r²SCAN+rVV10 gives the etch step (*N)3Si(OH) + H2O(g) → (*N)2Si(OH)2 + *NH (H2O breaking the Si-N back bond) on amorphous Si$_{3}$N$_{4}$ slab bearing 4.3 NH$_{2}$ and 4.3 NH per square nanometer of surface (at the Si that starts bonded to O at 1.65, N at 1.73, N at 1.78 and N at 1.79 Å, whose 1.79 Å bond breaks, 1.16 nm² cell) (remark: one patch of a glass that a learned potential made; one site of one small amorphous model; the surface is metastable, as it has a lower form) a Hirshfeld (stockholder) charge of the reacting silicon atom in the activated complex of 0.49 e, a Hirshfeld (stockholder) charge of the reacting oxygen atom in the activated complex of -0.24 e and a Hirshfeld (stockholder) charge of the reacting hydrogen atom in the activated complex of 0.08 e.